First-principles data

With r²SCAN+rVV10, we obtain for Au2AlTe3 (Cc) a formation enthalpy of -0.17 eV atom⁻¹.

With r²SCAN, we obtain for YScZn4 (Immm) a formation enthalpy of -0.41 eV atom⁻¹.